Computed values

| formula | symmetry | system | method | remark | result | lab value |
|---|---|---|---|---|---|---|
| hexagonal NbAuAl | #187 | (11-20) surface, slab thickness = 10.9 Å | r²SCAN | - | surface energy per unit area 1.77 J/m² | - |
| triclinic V5O12 | #1 | neutral interstitial lithium, oxygen-rich, 34 atoms/cell | HSE | - | ΔEf -3.68 eV | - |
| tetragonal Hf8Sn | #139 | (110) surface, slab thickness = 13.4 Å | HISS | - | theoretical energy band gap 0.00 eV | - |
| tetragonal TiNi4Cu3 | #139 | - | EAM (force field) | without LO-TO splitting | highest phonon wavenumber at q = 0 (without LO–TO splitting) 330 1/cm | - |
| Cs2CaCd2S4 | C2/m | - | DFT-LDA | - | hole effective mass (harmonic mean over directions) 0.747 m0 | - |
| Zr8C4O | P-4m2 | - | optPBE-vdW | - | density of states within about 0.4 eV of the Fermi energy 0.542 states/eV per atom | - |
| BaMn2Bi2 | I4/mmm | (100) surface, 4.5 Å film | HSE12 | not the ground state | net spin moment 1.99 μ_B/atom | - |
| orthorhombic Hf2ZrIrAu2Al3 | #38 | niobium substituting for zirconium, site fraction 1/4 | GGA-PBEsol | - | substitution energy 1.16 eV | - |
| SnSi3C | C2/m | - | vdW-DF3-opt2 | - | density of states within about 0.4 eV of the Fermi energy 0.305 states/eV per atom | - |
| tetragonal Hf2Ti3CN4 | #107 | - | GGA-PBEsol | - | density of states within about 0.4 eV of the Fermi energy 0.354 states/eV per atom | - |
| tetragonal Fe2NiGa | #139 | (100) surface, slab thickness = 3.5 Å | GGA-PBEsol | - | surface energy per unit area 2.27 J/m² | - |
| FePt2Ni | C2/m | - | HSE12s | doubtful: the cell isn't fully relaxed | net spin moment 1.40 μ_B/atom | - |
| Fe2Pd6Ag | C2/m | (001) surface, 7.6 Å film | GGA-PBEsol | - | theoretical energy band gap 0.00 eV | - |
| tetragonal Ni10PbSiAs2 | #139 | - | HSE | - | volume per atom 12.3 Å³ per atom | - |
| tetragonal TaCo3 | #139 | - | PBEsol+DMFT | - | maximum long-time d-shell magnetic moment in the paramagnetic phase 0.437 μ_B; max. d-shell μ_inst 1.491 μ_B | - |
| rhombohedral zinc monoselenide | #160 | (11-20) surface, slab thickness = 8.0 Å | GGA-PBEsol | - | ionisation energy 5.79 eV | ZnSe (F-43m): ionisation energy 6.82 eV (vacuum-cleaved surface) |
| Ge9Si5 | Cm | neutral Si-on-Ge antisite (site 8 of 9), 42-atom cell | HSE | - | theoretical largest gap near EF 1.030 eV; theoretical energy separation between the highest filled and lowest empty states 1.030 eV | - |
| tetragonal Co4Pt3 | #139 | (001) surface, slab thickness = 12.5 Å | r2SCAN+rVV10 | - | net spin moment 1.27 μ_B/atom | - |
| trigonal HfZrCN | #156 | neutral missing hafnium atom (next to 3 C and 3 N), pure-element reservoirs, 32-atom supercell | r²SCAN | - | ΔEf 6.79 eV | - |
| cubic Nb2Ru6B | #225 | (111) surface, slab thickness = 18.2 Å | BEEF-vdW | - | work function Φ 5.14 eV | - |
| orthorhombic Hg2Zn3Se4Te | #44 | - | Stillinger-Weber (force field) | - | minimum optical phonon frequency ω_min at the Γ point (imaginary modes negative) 39.93 1/cm | - |
| monoclinic In2Ga3N3As2 | #8 | (010) surface, slab thickness = 7.2 Å | vdW-DF2 | - | theoretical energy band gap 0.70 eV | - |
| orthorhombic BaCaO2 | #62 | (010) surface, slab thickness = 9.2 Å | MACE-MPA-0 (machine-learned potential) | - | surface energy per unit area 0.86 J/m² | - |
| YbPb | P4/mmm | (110) surface, 10.0 Å film | r²SCAN | doubtful | density of states within about 0.2 eV of the Fermi energy 1.091 states/eV per atom | - |
| AgGa3Al | P63mc | (10-10) surface, 7.7 Å film | WC | - | density of states within about 0.2 eV of the Fermi energy 0.346 states/eV per atom | - |
| monoclinic InAl4PAs4 | #8 | selenium substituting for phosphorus, site fraction 1/5 | r2SCAN+D4 | doubtful: it includes the strain energy of another functional's geometry | substitution energy 0.77 eV | - |
| monoclinic TiV3Pd8 | #12 | - | GGA-PBEsol | doubtful: it relaxed to a cell whose proportions differ from the given one's by over 8% | density of states within about 0.4 eV of the Fermi energy 0.817 states/eV per atom; highest Γ-point phonon frequency of the simulation cell 250.0 1/cm; VPd2–TiPd2 mixing energy (Immm endmembers as reference) 0.509 meV per atom | - |
| InGaSe2 | C2/m | sheet, 1 layer | rev-vdW-DF2 | - | ionisation energy 5.99 eV | - |
| FrRb2Br3 | P-3m1 | (10-10) surface, 4.3 Å film | r²SCAN | - | surface energy per unit area 0.23 J/m² | - |
| Ba6PtS5 | C2/m | P substituting for S (site 3 of 3), 1 in 15 | rMS-RPBEl | - | net μ_spin per cell 0.999 μ_B | - |
| tetragonal Ta2AuAl | #139 | (100) surface, slab thickness = 9.7 Å | HSE | doubtful: it includes the strain energy of another functional's geometry | surface energy per unit area 2.42 J/m² | - |
| tetragonal RbK4CuO2Se | #123 | neutral missing rubidium atom, supercell of 36 atoms | GGA-PBEsol | - | largest host-atom relaxation distance 0.259 Å | - |